Computed values

[r2SCAN+rVV10] RuCpEt(CO)2 adsorbed on amorphous SiO2 with 2.1 OSiMe3 and 2.1 OH per nm², molecularly adsorbed at 0.69 per nm² (remark: not checked against measurements; one small patch, and a learned potential made the glass; the surface is metastable, as it has a lower form): adsorption energy (negative if bound) = -0.80 eV